* HfTa4C5 (R-3m): PBE DOS within ~0.2 eV of EF 0.273 states/eV per atom
* GaInN2 (P3m1): PBE formation energy -0.13 eV/atom
* trigonal NbS7SeTa3 (P3m1), +1.5% biaxial strain in the (0001) plane: PBE+D3(BJ) strain-induced change in total energy 6.197 meV atom⁻¹, mean biaxial stress (tension positive) 3.551 GPa
* trigonal ordered GaP0.5Sb0.5 (P3m1): WC (remark: doubtful) DOS within ~0.2 eV of EF 0.052 states/eV per atom
* Pt4Pd2Si3 (Amm2): PET-MAD-S 1.6 (machine-learned potential) formation energy -0.66 eV/atom
* trigonal GeSi2 (P-3m1), +2.4% uniaxial strain along [1-100]: PBE directional harmonic mean hole mass ⟨1/mh*⟩⁻¹ 0.164 m_0
* rhombohedral Al4C3 (R-3m), +1.2% biaxial strain in the (11-20) plane: r2SCAN me* 0.35 m_0
* orthorhombic MoS9W2 (Cmmm): PET-OMAD-S (machine-learned potential) mean atomic volume 27.0 Å³ per atom